r2SCAN run on Y(SeO3)F (space group P21/m), (001) surface, ending in YF over 2 O finished: occupied surface-state energy referenced to the valence band top = 0.57 eV, direction-averaged surface stress (tensile positive) = 0.9 N/m
r2SCAN run on α-Tb2Si2O7, (0 1 -1) face, top layer O, then TbO2 (remark: 4f levels left out) finished: occupied surface-state energy referenced to the valence band top = 0.39 eV, offset of the empty surface band minimum below the bulk CBM = 0.63 eV, direction-averaged surface stress (tensile positive) = 0.9 N/m
r2SCAN run on rhombohedral perovskite AlLaO3, (10-11) face, top layer half a plane of LaO, then O finished: occupied surface-state energy referenced to the valence band top = 0.30 eV, direction-averaged surface stress (tensile positive) = 0.4 N/m
r2SCAN run on Sr3Cu2O5 (space group Immm), (110) surface, ending in half a plane of O over Sr3Cu2O3 finished: occupied surface-state energy referenced to the valence band top = 0.34 eV, offset of the empty surface band minimum below the bulk CBM = 0.19 eV, direction-averaged surface stress (tensile positive) = 0.6 N/m
r2SCAN run on HfOS (space group No. 198), (1 1 0) face, top layer S, then HfOS finished: occupied surface-state energy referenced to the valence band top = 0.13 eV, direction-averaged surface stress (tensile positive) = 1.1 N/m
r2SCAN run on RuSrF6 (space group No. 2), (0 1 -1) face, top layer F, then F, F and SrRu finished: occupied surface-state energy referenced to the valence band top = 0.22 eV, direction-averaged surface stress (tensile positive) = 0.8 N/m
r2SCAN+U run on VCaSrF6 (space group No. 163), (10-10) face, top layer Ca (out of CaVF2), then 2 F, VF2 (out of CaVF2) and 2 F finished: occupied surface-state energy referenced to the valence band top = 0.44 eV, direction-averaged surface stress (tensile positive) = 0.1 N/m
r2SCAN run on NaYO2 (space group C2/c), (110) surface, ending in Na over O finished: occupied surface-state energy referenced to the valence band top = 0.21 eV, offset of the empty surface band minimum below the bulk CBM = 1.60 eV, direction-averaged surface stress (tensile positive) = -0.8 N/m
r2SCAN+U+rVV10 run on FeCsCl4 (space group No. 62), (1 0 0) face, top layer Cl, then Cs finished: occupied surface-state energy referenced to the valence band top = 0.19 eV, direction-averaged surface stress (tensile positive) = 0.1 N/m
r2SCAN run on Tb3Si2S8I (space group No. 15), (2 0 -1) face, top layer S, then S and S (remark: 4f levels left out) finished: occupied surface-state energy referenced to the valence band top = 0.17 eV, direction-averaged surface stress (tensile positive) = 0.6 N/m
r2SCAN run on Cd3ZnO4 (space group Pmn21), (010) surface, ending in Cd2O2 over CdZnO finished: occupied surface-state energy referenced to the valence band top = 0.17 eV, direction-averaged surface stress (tensile positive) = -1.1 N/m
r2SCAN run on B1 SrO, (2 1 0) face, top layer half a plane of SrO, then SrO finished: occupied surface-state energy referenced to the valence band top = 0.46 eV, offset of the empty surface band minimum below the bulk CBM = 0.81 eV, direction-averaged surface stress (tensile positive) = 0.9 N/m